## C<sub>2</sub>H<sub>5</sub>NO<sub>2</sub> [P2<sub>1</sub>], under an applied pressure of 4 GPa
PET-MAD-S 1.6+D3(BJ) (machine-learned potential) results
enthalpy with the P31 phase taken as zero: -1.00 meV per atom